First-principles data

In6Se7 [P21/m] | r2SCAN+rVV10 | rms displacement along one axis at 298 K (In) 0.137 Å | rms displacement along one axis at 298 K (Se) 0.116 Å
LiY(BH4)4 [#111], hole-type charge carriers | HSE06 + SOC | Seebeck coefficient at 300 K (doping 1e+18 per cm³) 665 μV/K | Seebeck coefficient at 300 K (doping 1e+19 per cm³) 467 μV/K | Seebeck coefficient at 300 K (doping 1e+20 per cm³) 274 μV/K | Seebeck coefficient at 300 K (doping 1e+21 per cm³) 109 μV/K
Ca3BN3 [#123], n-type carriers | HSE06 + SOC | Seebeck coefficient at 600 K (doping 1e+18 per cm³) -468 μV/K | Seebeck coefficient at 600 K (doping 1e+19 per cm³) -273 μV/K | Seebeck coefficient at 600 K (doping 1e+20 per cm³) -108 μV/K
wurtzite-stannite Cu2ZnGeS4 [#31] | DFT (r2SCAN) | mean on site force constant (Cu) 69 N/m | mean on site force constant (Zn) 102 N/m | mean on site force constant (Ge) 235 N/m | mean on site force constant (S) 160 N/m
BaAg2GeSe3S [P1] | r2SCAN+rVV10 and r2SCAN | largest longitudinal e 0.19 C/m² | largest longitudinal d 5.3 pC/N | largest shear d 11.3 pC/N | size of hydrostatic d 2.4 pC/N | largest longitudinal g 50.0 mV m/N | largest thickness coupling k2 0.6 %
BaMg3(CO3)4 [#155] | DFT (r2SCAN) (remark: without LO-TO splitting) | top optical phonon 1546 cm⁻¹
Ca5Ge3O11 [#2], T = 600 K | DFT (r2SCAN) | lattice thermal conductivity 1.4 W/(m K) | isotopically pure lattice thermal conductivity 1.4 W/(m K) | lattice thermal conductivity in 100 nm grains 1.4 W/(m K) | lattice thermal diffusivity 0.51 mm²/s | isochoric heat capacity 2.80 MJ/(m³ K) | heat capacity weighted anharmonic linewidth percent of frequency 6.9
Ba2CuHgO4 [#123] | DFT (r2SCAN) | rms displacement along one axis at 0 K (Ba) 0.036 Å | rms displacement along one axis at 0 K (Cu) 0.039 Å | rms displacement along one axis at 0 K (Hg) 0.039 Å | rms displacement along one axis at 0 K (O) 0.064 Å
cubic spinel CdIn2O4, T = 600 K | DFT (r2SCAN) | lattice thermal conductivity 7.5 W/(m K) | isotopically pure lattice thermal conductivity 7.6 W/(m K) | lattice thermal conductivity in 100 nm grains 4.2 W/(m K) | lattice thermal diffusivity 2.7 mm²/s | isochoric heat capacity 2.81 MJ/(m³ K) | heat capacity weighted anharmonic linewidth percent of frequency 3.3
Sr2InF7 [#14] | DFT (r2SCAN) | nearest neighbours (In–F) 2.10 Å | nearest neighbours (Sr–F) 2.45 Å
Y3SbSe6 [Cmc21] | r2SCAN+rVV10 (remark: has imaginary modes; without LO-TO splitting) | top optical phonon 214 cm⁻¹
Cs2CdCr4O14·2H2O [P-1] | DFT (r2SCAN) | strongest infrared line 3437 cm-1 | strongest infrared line's intensity 4649 km/mol | total infrared intensity 19509 km/mol | highest polar longitudinal frequency 3466 cm-1
CdSnAsP [#160] | r2SCAN+rVV10 | energy of formation -0.1 eV per atom
tetragonal CsPbBr3, n-type carriers | HSE06 + SOC | Seebeck coefficient at 900 K (doping 1e+18 per cm³) -450 μV/K | Seebeck coefficient at 900 K (doping 1e+19 per cm³) -258 μV/K | Seebeck coefficient at 900 K (doping 1e+20 per cm³) -110 μV/K
MnZr(AsO4)2 [#119] | r2SCAN+U | rms displacement at 298 K (O, c) 0.078 Å | rms displacement at 298 K (O, perpendicular to c) 0.095 Å
Rb3AsSe4 [#62] | r2SCAN+rVV10 | vibrational free energy (50 K) 19 meV/atom | vibrational free energy (100 K) 10 meV/atom | vibrational free energy (200 K) -21 meV/atom | vibrational free energy (298 K) -64 meV/atom | vibrational free energy (600 K) -239 meV/atom | vibrational free energy (1000 K) -530 meV/atom
Al5P3Se3 [#25] | DFT (r2SCAN) | band gap's slope at 300 K (by thermal expansion) 0.02 meV/K | band gap's zero point shift (by thermal expansion) 8 meV | band gap's shift at 300 K (by thermal expansion) 11 meV
LiH2F3 [Pnma] | r2SCAN+rVV10 | mean phonon frequency (Li) 353 cm-1 | mean phonon frequency (H) 1502 cm-1 | mean phonon frequency (F) 279 cm-1
YPaSe4 [#12] | r2SCAN+rVV10 | rms displacement at 298 K (Se, a) 0.114 Å | rms displacement at 298 K (Se, b) 0.106 Å | rms displacement at 298 K (Se, c) 0.112 Å
LaAgOTe [#129] | DFT (r2SCAN) | isochoric specific heat at 298 K 0.238 J/(g K)
α-Co2Si, T = 300 K | DFT (r2SCAN) | median free path (heat carriers) 24 nm | median speed (heat carriers) 3.4 km/s | median lifetime (heat carriers) 6.2 ps
Zn3MnSe4 [#215], T = 600 K | DFT (r2SCAN) | frequency below which heat is carried (50%) 40 cm-1 | frequency below which heat is carried (90%) 98 cm-1
BaNi2(PO4)2 [#148] | r2SCAN+U | percent change of axes for 1 percent of volume (a) 0.13 | percent change of axes for 1 percent of volume (c) 0.75
AgMgInSe3 [#8], n-type carriers | r2SCAN + SOC (remark: The undoped crystal's own electrons and holes change the coefficient by 10 μV/K or more up to 10¹⁸ per cm³ at 900 K, and the second set's often at heavier doping and lower temperature too. Those values hang on the gap, and on giving electrons and holes the same relaxation time. r2SCAN usually makes a gap too narrow. HSE06 gives these bands a gap of 1.21 eV) | Seebeck coefficient at 900 K (doping 1e+18 per cm³) -322 μV/K | Seebeck coefficient at 900 K (doping 1e+19 per cm³) -209 μV/K | Seebeck coefficient at 900 K (doping 1e+20 per cm³) -80 μV/K
Bi3InMo2O12 [C2/c], at 300 K | DFT (r2SCAN) | frequency below which heat is carried in 100 nm grains (50%) 43 cm-1 | frequency below which heat is carried in 100 nm grains (90%) 334 cm-1
Sr2Pb3 [P4/mbm] | DFT (r2SCAN) | resistivity at 300 K (a) 59 μΩ cm | resistivity at 300 K (c) 76 μΩ cm
Ca2SnO4 [#55], hole-type charge carriers | r2SCAN + SOC | Seebeck coefficient at 900 K (doping 1e+18 per cm³) 891 μV/K | Seebeck coefficient at 900 K (doping 1e+19 per cm³) 692 μV/K | Seebeck coefficient at 900 K (doping 1e+20 per cm³) 494 μV/K | Seebeck coefficient at 900 K (doping 1e+21 per cm³) 296 μV/K
BaGe3 [P63/mmc] | DFT (r2SCAN) (remark: without LO-TO splitting) | top optical phonon 244 cm⁻¹
Li2O2 [#187] | DFT (r2SCAN) | highest phonon frequency 843 cm-1 | mean phonon frequency 401 cm-1 | Debye temperature of the mean phonon frequency 769 K | widest phonon gap 123 cm-1 | zero point energy 74.6 meV/atom | isochoric specific heat at 298 K 1.59 J/(g K)
CoSbP [P21/c], electrons | r2SCAN + SOC (remark: The undoped crystal's own electrons and holes change the coefficient by 10 μV/K or more up to 10¹⁸ per cm³ at 300 K, up to 10²⁰ at 600 K and up to 10²⁰ at 900 K, and the second set's often at heavier doping and lower temperature too. Those values, of which some even have their sign reversed, hang on the gap, and on giving electrons and holes the same relaxation time. r2SCAN usually makes a gap too narrow. HSE06 gives these bands a gap of 0.28 eV) | highest power factor over relaxation time (300 K) 25 ×10¹⁰ W/(m K² s) | highest power factor over relaxation time (600 K) 65 ×10¹⁰ W/(m K² s) | highest power factor over relaxation time (900 K) 93 ×10¹⁰ W/(m K² s)
kesterite Cu2BeSnSe4 | DFT (r2SCAN) | rms displacement at 298 K (Cu, c) 0.126 Å | rms displacement at 298 K (Cu, perpendicular to c) 0.126 Å | rms displacement at 298 K (Be, c) 0.106 Å | rms displacement at 298 K (Be, perpendicular to c) 0.108 Å | rms displacement at 298 K (Sn, c) 0.092 Å | rms displacement at 298 K (Sn, perpendicular to c) 0.095 Å
TeO3 [Pnna], holes | r2SCAN + SOC | highest power factor over relaxation time (300 K) 9.8 ×10¹⁰ W/(m K² s) | highest power factor over relaxation time (600 K) 22 ×10¹⁰ W/(m K² s) | highest power factor over relaxation time (900 K) 26 ×10¹⁰ W/(m K² s)